Formula & System & Method & Remark & Binding energy of occupied level 6 (counted from the highest, with levels of like energy grouped) [eV] & Binding energy of occupied level 7 (counted from the highest, with levels of like energy grouped) [eV] \\
\hline
gaseous NH2I & name: iodoamine & G0W0@ωB97X-D3(BJ)//ωB97X-D3(BJ) & not checked against measurements & 21.3 & 27.7 \\
gaseous CI4 & name: tetraiodomethane & G0W0@ωB97X-D3(BJ)//ωB97X-D3(BJ) & not checked against measurements & 21.7 & 25.0 \\
gaseous AsOF & name: fluorooxoarsenic & G0W0@ωB97X-D3(BJ)//ωB97X-D3(BJ) & not checked against measurements & 30.3 & 36.8 \\